DFT results

compound	space group	method	result
AgCu2Ca2	C2/c	r2SCAN	quadrupole coupling size (Cu) 27.1 MHz; highest NQR line (Cu) 14.2 MHz; field gradient Vzz (Ag) -4.42 ×10²¹ V/m²; field gradient's asymmetry (Ag) 0.61
RuMnPuSi2	I-4m2	r2SCAN	quadrupole coupling size (Ru) 24.6 MHz; highest NQR line (Ru) 7.34 MHz; field gradient Vzz (Si) 2.15 ×10²¹ V/m²; field gradient's asymmetry (Si) 0.10
Ta6BaCs2O3Br15	P-31c	r2SCAN+rVV10	quadrupole coupling size (Ba) 38.7 MHz; highest NQR line (Ba) 19.4 MHz; field gradient Vzz (Ta) 28.2 ×10²¹ V/m²; field gradient's asymmetry (Ta) 0.71; quadrupole coupling size (Ta) 2164 MHz; highest NQR line (Ta) 439 MHz
Rb2BrClF8	Immm	r2SCAN	quadrupole coupling size (Br) 1170 MHz; highest NQR line (Br) 585 MHz; field gradient Vzz (Cl) -76.5 ×10²¹ V/m²; field gradient's asymmetry (Cl) 0.00; quadrupole coupling size (Cl) 151 MHz; highest NQR line (Cl) 75.6 MHz
Zr5PdSb3	P63/mcm	r2SCAN	quadrupole coupling size (Sb) 45.0 MHz; highest NQR line (Sb) 13.2 MHz
TlYGeSe3	P21/m	r2SCAN+rVV10	quadrupole coupling size (Ge) 31.4 MHz; highest NQR line (Ge) 5.20 MHz
Ti2CoSr3O9	P-3m1	r2SCAN+U	quadrupole coupling size (Ti) 0.726 MHz; highest NQR line (Ti) 0.155 MHz
IrNi2Hf	P4/mmm	r2SCAN	quadrupole coupling size (Ni) 6.03 MHz; highest NQR line (Ni) 3.10 MHz
Ni3ScGe2	P6/mmm	r2SCAN	quadrupole coupling size (Ni) 6.25 MHz; highest NQR line (Ni) 3.15 MHz; field gradient Vzz (Ge) -11.6 ×10²¹ V/m²; field gradient's asymmetry (Ge) 0.00; quadrupole coupling size (Ge) 55.0 MHz; highest NQR line (Ge) 9.17 MHz
AlAg4Mg2Ba	R-3m	r2SCAN	quadrupole coupling size (Mg) 3.42 MHz; highest NQR line (Mg) 1.03 MHz; field gradient Vzz (Al) 0.22 ×10²¹ V/m²; field gradient's asymmetry (Al) 0.00; quadrupole coupling size (Al) 0.763 MHz; highest NQR line (Al) 0.229 MHz
NiNbTaP	P21/m	r2SCAN	quadrupole coupling size (Nb) 11.8 MHz; highest NQR line (Nb) 1.86 MHz; field gradient Vzz (Ni) -1.74 ×10²¹ V/m²; field gradient's asymmetry (Ni) 0.70; quadrupole coupling size (Ni) 6.81 MHz; highest NQR line (Ni) 3.67 MHz
AuMoV	C2/m	r2SCAN	quadrupole coupling size (Mo) 0.852 MHz; highest NQR line (Mo) 0.246 MHz